Simulation summary

ordered Ba1.5Ca0.5ZnNSb (space group Pm) by DFT-r2SCAN → electron effective mass 0.79 electron masses